Calculated properties

methylated amorphous SiO<sub>2</sub> as a model for SiOCH, with 2.8 Si–CH<sub>3</sub> nm⁻² and 1.4 OH nm⁻², trimethoxy(propyl)silane adsorbed, 10 Pa gas pressure, 1.45 nm² cell; transition-state theory on r2SCAN+rVV10 (remark: not checked against measurements; one patch of a glass that a learned potential made; the slab may have a lower form); log10 of the equilibrium fractional coverage by the intact molecule at 250 °C, ignoring reactions: -6.8